First-principles data

Crystal	System	Theory	Remark	Quadrupole coupling C_Q of ⁶⁷Zn [MHz]
low-density amorphous InGaZnO₄ (4.75 g/cm³)	Zn atom (bonded to 4 O; 3.18 Å from the defect) at an O vacancy (charge +2; the missing O was bonded to 1 In and 3 Zn; nearest metals Zn at 2.0 Å, Zn at 2.5 Å, In at 2.5 Å, Zn at 2.9 Å and Zn at 3.2 Å)	LAK on r2SCAN geometries	such values missed their lab check; a learned potential made the glass	38.4